First-principles data

trigonal beryllium cadmium sulfide (Be4CdS5) (P3m1) was studied in SevenNet-0 (machine-learned potential), where its G_Hill equals 34.84 GPa, its Hill Young's modulus E_H equals 90.60 GPa, its elastic modulus C11 equals 121.6 GPa, its elastic modulus C12 equals 41.85 GPa, its elastic modulus C13 equals 49.74 GPa and its elastic modulus C33 equals 162.8 GPa.
Within PBEsol+D3, In2PbS5 (P1) (on the lattice of In2SnS5) is found to have a computed bandgap energy of 0.94 eV.
cubic antiperovskite Ca3GeO (Pm-3m) (ε_biax = +3% in the (001) plane, all other strains zero) was studied in PBEsol, where its E_strained − E_unstrained equals 16.07 meV/atom and its average in-plane normal stress (+ tensile, − compressive) equals 4.078 GPa.
orthorhombic Si2C3 (Imm2) (at p = 1 GPa) was studied in r2SCAN-L, where its computed bandgap energy equals 0.00 eV.
Within r²SCAN, orthorhombic indium tantalum vanadium oxide (In6TaVO8) (Pmm2) (-0.8% (001) biaxial strain) is found to have an E_strained − E_unstrained of 0.567 meV/atom and an average in-plane normal stress (+ tensile, − compressive) of -0.527 GPa.
chalcopyrite magnesium silicon arsenide was studied in SCAN, where its strong-absorption onset (α = 10 μm⁻¹) equals 2.620 eV, its R(589 nm) equals 31.27 %, its refractive index n (λ = 589 nm) equals 3.537, its extinction coefficient at 589 nm equals 0.010, its refractive index n (λ = 193 nm) equals 1.612 and its extinction coefficient at 193 nm equals 2.449.
Within optB88-vdW, rhombohedral Au-Ag-Sn compound Au2AgSn4 (R-3m) is found to have a mean density of states in a window of roughly ±0.2 eV centred on E_F of 0.417 states/eV per atom.
rhombohedral vanadium tin sulfide (VSn2S6) (R-3) was studied in MS1, where its mean density of states in a window of roughly ±0.2 eV centred on E_F equals 0.338 states/eV per atom.
Within HSE06, NaLiGe2Cl6 (R3) is found to have a computed minimum direct band gap of 4.109 eV and a hole effective mass m_h* harmonically averaged over directions of 0.827 m_e.
monoclinic V2LiNaSe3S (C2/m) (ε_biax = +3% in the (001) plane, all other strains zero) was studied in r²SCAN, where its computed bandgap energy equals 0.29 eV.
Within PBEsol, Ti2TaNbCo12 (P4/mmm) (+0.8% uniaxial strain along [100]) is found to have a mean density of states in a window of roughly ±0.4 eV centred on E_F of 1.259 states/eV per atom, an E_strained − E_unstrained of 0.464 meV/atom and a uniaxial stress σ (positive in tension) of 1.788 GPa.
Within PBEsol, cubic scandium disilicate (Fd-3m) (using the Sc2Ti2O7 cell parameters) is found to have a computed bandgap energy of 3.32 eV.
rhombohedral magnesium tin hydride (MgSnH6) (R-3) was studied in HSE06, where its computed minimum direct band gap equals 1.946 eV, its G_Hill equals 23.53 GPa, its Hill Young's modulus E_H equals 49.20 GPa, its elastic modulus C11 equals 41.92 GPa, its elastic modulus C12 equals -8.70 GPa and its elastic modulus C13 equals 12.06 GPa.
Within SevenNet-l3i5 (machine-learned potential), Sr2InBiO2Te3 (Cm) is found to have a V/N of 28.8 Å³/atom.
Within r²SCAN, orthorhombic zirconium tungsten silicide (ZrW3Si2) (Fmm2) (using the ZrTa3Si2 cell parameters) is found to have a mean density of states in a window of roughly ±0.2 eV centred on E_F of 0.767 states/eV per atom.
Within LDA (VWN), MgSe2 (P63/mmc) (remark: doubtful: the cell's symmetry or starting geometry may have kept it from a lower structure) is found to have a mean density of states in a window of roughly ±0.2 eV centred on E_F of 0.621 states/eV per atom.
BeHg3Se2Te2 (Pmm2) was studied in AM05, where its enthalpy of formation equals -0.22 eV/atom.
ramsdellite titanium dioxide (+2% (100) biaxial strain) was studied in GFN1-xTB (tight binding), where its computed bandgap energy equals 1.98 eV. Experiment gives unstrained TiO2 (anatase, I41/amd) a band gap of 3.2 eV (bulk value).
hexagonal plutonium trihydride (P63/mmc) was studied in PBEsol, where its V/N equals 9.6 Å³/atom.
monoclinic Ag4Y4Se3STe4 (Pm) (+5.4% [001]/[010] shear strain) was studied in r2SCAN+D3(BJ)-ATM, where its computed minimum direct band gap equals 1.886 eV.
Within PBEsol, orthorhombic vanadium niobium tantalum silicide (VNb2TaSi4) (Pmmm) (at p = 12 GPa) is found to have a mean density of states in a window of roughly ±0.2 eV centred on E_F of 0.551 states/eV per atom.
Within PBEsol, rhombohedral chromium zinc oxide (Cr3Zn3O8) (R-3m) is found to have an enthalpy of formation of -1.80 eV/atom.
Within r2SCAN+SOC, trigonal Zr6Ge2N (P-31m) (-2% (11-20) biaxial strain) is found to have a computed bandgap energy of 0.00 eV.
Within PET-OMat-S (machine-learned potential), trigonal strontium yttrium molybdenum oxide (Sr3Y2MoO9) (P-3m1) is found to have a lowest zone-center optical phonon frequency (negative if imaginary) of -147.8 1/cm.